{"formula": "subsurface interstitial B under the Si/Ti-terminated Ti5Si3(0001) surface", "case": "2.1 B atoms/nm², most stable site up to 2.15 Å deep", "xc": "rev-vdW-DF2", "B z-coordinate relative to the top atoms of the clean slab (positive towards vacuum) [angstrom]": -1.28, "distance from the boron atom to its nearest titanium neighbor [angstrom]": 2.16, "AIM atomic charge q_B [e]": -1.64}
{"formula": "interstitial boron beneath the stepped Ir(211) surface", "case": "areal boron concentration 1.4 nm⁻², lowest-energy configuration with the atom in the first 2.15 Å below the surface", "xc": "rev-vdW-DF2", "B z-coordinate relative to the top atoms of the clean slab (positive towards vacuum) [angstrom]": -2.20, "distance from the boron atom to its nearest iridium neighbor [angstrom]": 1.99, "AIM atomic charge q_B [e]": 0.59}